crystal & space group & system & functional & remark & result \\
\hline
B1 magnesia & - & cadmium at the magnesium position, charge +1, spin 1/2, about D2h symmetry, nucleus: Mg with 6 O at 2.06 to 2.15 Å, 2.15 Å from the atom with the most spin, mean of 4 alike & HSE06 hybrid DFT & the isotropic part lacks core polarization & isotropic ²⁵Mg hyperfine coupling a 1.13 MHz; axial ²⁵Mg hyperfine coupling b (A∥ = a + 2b) 0.07 MHz \\
the aqueous cleavage of the Ga-N bond of Ga(OH)2(H2O)-NHGa(OH)2(H2O) (a cluster model of GaN) by HF2⁻ & - & 3 further explicit waters, etchant at 1 mol/L, a path on which the metal first binds the new group & LC-ωPBE-D3(BJ)/SMD//B3LYP-D4 & this method missed its lab check; includes the metal's uptake of water; the metal may hold too few waters; forms with a further bridge, which can be much lower, were left out & Gibbs energy of the first intermediate relative to the separated reactants (with the bond whole and a new group other than water on the metal, 25 °C) -19.7 kJ/mol; Gibbs energy of the second transition state relative to the separated reactants (Ga-F forms and 2 H transfers, 25 °C) -5.5 kJ/mol; Gibbs energy of the third transition state relative to the separated reactants (Ga-N breaks, 25 °C) 27.9 kJ/mol \\
ZnSnO₃ (amorphous) & - & reaction Zn-O + H2 → Zn-H + H-O of one molecule with one Zn-O bond, single reaction site chosen for low E_product, 1.88 Å bond, first shell of attacked Zn: 4 O, of leaving O: 3 Zn, θ at O = 97° and 101° relative to the bond & r2SCAN+rVV10 & a learned potential made the glass & calculated gap of the cell at Γ (before the molecule comes) 1.24 eV \\
Hf (hafnium) & P6₃/mmc & vacancy-mediated rhodium diffusion, replacing hafnium, with a hafnium-site vacancy as its partner & RPBE on r2SCAN geometries & not checked against measurements & migration barrier (within the (001) plane) 0.69 eV; upper bound on the migration barrier (in all three dimensions) 0.73 eV; top of the highest hop in which the guest moves (above the lowest guest-vacancy pair) 0.69 eV; solute-vacancy binding energy (positive if they attract) 0.13 eV \\
tetragonal SrTiO3 & I4/mcm & Al on Ti's site, net spin 1 μB at charge 0 and 0 μB at charge -1 & HISS & one charge is never the lowest (negative U); depends on the cell's size; may include a distortion of the host itself; such values missed their lab check & vertical emission energy if radiative (electron capture at charge 0) 1.90 eV; vertical photoionization energy (hole release from charge 0) 2.16 eV \\
Si(100)-(2×1), with one H on each dimer atom & - & etch step I2(g) → I (held as an anion, near the surface but with no covalent bond to it) + I (on a further Si), with the surface's Si-Si parted, and Si-H formed (the first reaction of I2 near the Si-Si back bond of (*Si)SiI3; once the site has reacted with 2 HI), 1.18 nm² cell & rev-vdW-DF2//r2SCAN+rVV10 & not checked against measurements & adsorption energy before reaction (negative if bound) -0.58 eV; reaction energy (from the separated reactants to the product) 0.01 eV \\
AlN(10-10), with one OH on each top Al and one H on each top N, after replacing 1.1 OH per nm² by Br & - & reaction OH(surface) + HBr(g) → Br(surface) + H2O(g), 0.93 nm² cell & RPBE//r2SCAN+rVV10 & not checked against measurements; the starting surface has a lower form & mean reaction energy (from zero up to this coverage) -0.06 eV \\
monoclinic hafnium dioxide & P2₁/c & magnesium–sulfur complex (Mg_Hf–S_O), charge +1, spin 1/2, on the O site with 3 Hf at a mean 2.08 Å, about C1 symmetry, nucleus: O with 3 Hf at 2.10 to 2.18 Å and 1 Mg at 2.13 Å, 2.92 Å from the atom with the most spin & DD-PBE0 on HSE06 geometries & this charge is never the stable one & isotropic ¹⁷O hyperfine coupling a -7.52 MHz; axial ¹⁷O hyperfine coupling b (A∥ = a + 2b) -3.05 MHz; net spin on the atom (in its Voronoi cell) 0.018 electrons \\